Computed values

Calculations on an O atom (bonded to 2 In and 2 Ga; 3.37 Å from the defect) at an O vacancy (charge +2; the missing O was bonded to 2 In and 1 Ga; nearest metals In at 2.4 Å, In at 2.5 Å, Ga at 2.9 Å, Ga at 3.0 Å and Zn at 3.1 Å) in low-density a-InGaZnO₄ model with ρ = 5.53 g·cm⁻³ with r²SCAN (remark: such values missed their lab check; a learned potential made the glass) yield a NQCC C_Q for ¹⁷O of 3.28 MHz and a quadrupole asymmetry parameter η of 0.34.

With HSE06 on r²SCAN geometries, we obtain for an O atom (bonded to 2 In and 2 Ga; 3.71 Å from the defect) at interstitial H (charge +1; as a hydroxyl; nearest metals Ga at 2.4 Å, Ga at 2.4 Å, Ga at 2.7 Å, Ga at 2.8 Å and Ga at 3.0 Å) in amorphous In-Ga oxide (In:Ga = 1:2) (remark: such values missed their lab check; a learned potential made the glass; includes a lasting rearrangement of the glass; the sign means little, as η is near 1) a NQCC C_Q for ¹⁷O of -1.97 MHz.

Calculations on an O atom (bonded to 1 In, 1 Ga and 1 Zn at 1.84 to 2.27 Å) in amorphous phase of In-Ga-Zn-O with 2:1:1 cation stoichiometry (defect-free, quenched sample 1) with r²SCAN (remark: such values missed their lab check; a learned potential made the glass) yield a NQCC C_Q for ¹⁷O of 3.78 MHz and a quadrupole asymmetry parameter η of 0.79.

With r²SCAN with semicore states, we obtain for an O atom (bonded to 3 Zn at 1.90 to 1.98 Å) in amorphous phase of In-Ga-Zn-O with 5:1:6 cation stoichiometry (defect-free, quenched sample 3) (remark: such values missed their lab check; a learned potential made the glass) a NQCC C_Q for ¹⁷O of 2.54 MHz.

With LAK on r²SCAN geometries, we obtain for an O atom (bonded to 1 In, 1 Ga and 1 Zn at 1.83 to 2.21 Å) in amorphous phase of In-Ga-Zn-O with 2:2:1 cation stoichiometry (defect-free, quenched sample 3) (remark: such values missed their lab check; a learned potential made the glass) a NQCC C_Q for ¹⁷O of 5.43 MHz.

Calculations on an O atom (bonded to 1 In, 1 Ga and 1 Zn; 2.43 Å from the defect) at interstitial H (charge -1; as a hydroxyl; nearest metals Zn at 2.3 Å, Zn at 2.5 Å, In at 2.5 Å, In at 2.8 Å and Ga at 3.0 Å) in amorphous phase of In-Ga-Zn-O with 3:1:1 cation stoichiometry with LAK on r²SCAN geometries (remark: such values missed their lab check; a learned potential made the glass; metals trap two of the electrons, and in HSE06 such forms are almost never as stable as charge +1; includes a lasting rearrangement of the glass) yield a NQCC C_Q for ¹⁷O of -3.56 MHz.

Calculations on an O atom (bonded to 1 Ga and 3 Zn; 3.78 Å from the defect) at interstitial H (charge -1; as H on metal; nearest metals Ga at 1.6 Å, Zn at 2.1 Å, In at 2.7 Å, Zn at 3.2 Å and Ga at 3.3 Å) in amorphous phase of In-Ga-Zn-O with 1:3:6 cation stoichiometry with LAK on r²SCAN geometries (remark: such values missed their lab check; a learned potential made the glass; usually not the lowest form at this charge; includes a lasting rearrangement of the glass) yield a NQCC C_Q for ¹⁷O of 3.37 MHz.

Calculations on an O atom (bonded to 1 In, 1 Ga and 2 Zn; 3.88 Å from the defect) at an O vacancy (charge +2; the missing O was bonded to 2 Ga and 1 Zn; nearest metals Ga at 1.7 Å, Zn at 1.9 Å, Ga at 1.9 Å, Zn at 3.3 Å and In at 3.3 Å) in amorphous phase of In-Ga-Zn-O with 1:1:2 cation stoichiometry with HSE06 on r²SCAN geometries (remark: such values missed their lab check; a learned potential made the glass; the structure isn't a minimum in HSE06; includes a lasting rearrangement of the glass) yield a NQCC C_Q for ¹⁷O of 3.02 MHz.

Calculations on an O atom (bonded to 2 In and 2 Zn; 3.70 Å from the defect) at interstitial H (charge -1; as a hydroxyl; nearest metals Zn at 2.4 Å, Zn at 2.5 Å, Ga at 2.5 Å, Ga at 2.8 Å and In at 3.2 Å) in amorphous phase of In-Ga-Zn-O with 1:1:4 cation stoichiometry with LAK on r²SCAN geometries (remark: such values missed their lab check; a learned potential made the glass; it may ionize in a larger cell; metals trap two of the electrons, and in HSE06 such forms are almost never as stable as charge +1; includes a lasting rearrangement of the glass; the sign means little, as η is near 1) yield a NQCC C_Q for ¹⁷O of -2.24 MHz.

Calculations on an O atom (bonded to 2 In and 1 Ga; 3.48 Å from the defect) at an O vacancy (charge +2; the missing O was bonded to 2 In and 1 Ga; nearest metals In at 2.4 Å, In at 2.5 Å, Ga at 3.0 Å, In at 3.2 Å and Ga at 3.4 Å) in amorphous indium gallium oxide with an atomic In:Ga ratio of 3:1 with r²SCAN (remark: such values missed their lab check; a learned potential made the glass) yield a NQCC C_Q for ¹⁷O of 5.79 MHz and a quadrupole asymmetry parameter η of 0.23.

With r²SCAN, we obtain for an O atom (bonded to 3 Ga; 2.65 Å from the defect) at an O vacancy holding two H (charge +2; as one H on metal and a hydroxyl; the missing O was bonded to 4 Ga; nearest metals Ga at 1.8 Å, Ga at 2.1 Å, Ga at 2.2 Å, Ga at 2.4 Å and Ga at 3.3 Å) in Ga₂O₃ with an amorphous structure (remark: such values missed their lab check; a learned potential made the glass) a NQCC C_Q for ¹⁷O of 5.50 MHz and a quadrupole asymmetry parameter η of 0.46.